Simulation summary

| formula | system | method | remark | Arrhenius activation energy of molecular desorption (250 °C) [eV] | log10 of the rate constant of molecular desorption in s⁻¹ (150 °C) | log10 of the rate constant of molecular desorption in s⁻¹ (250 °C) | log10 of the rate constant of molecular desorption in s⁻¹ (350 °C) | log10 of the rate constant of molecular desorption in s⁻¹ (450 °C) |
|---|---|---|---|---|---|---|---|---|
| amorphous SiO2 with 4.1 OH per nm² | H2O adsorbed on a full inhibitor layer of (dimethylamino)trimethylsilane (bound by SiMe3(NMe2) + H* → SiC3H9* + C2H7N; 2.8 per nm²), 1.45 nm² cell | transition-state theory on HSE06-D3(BJ)//r2SCAN+rVV10 | r2SCAN+rVV10 missed its lab check on layers' densities and losses; one patch of a glass that a learned potential made; the slab has a lower form | 0.39 | 10.7 | 11.6 | 12.2 | 12.6 |